Simulation summary

crystal	system	functional	remark	E(0/-1) − EV in terms of the 4H-SiC valence band edge [eV]
C substituting for Si close to the interface between SiO₂ and 4H-SiC(112̄0)	0.9 Å deep in the 4H-SiC, measured from interface 1	r²SCAN	one site in one model; the same calculation in HSE06 missed its lab check	2.48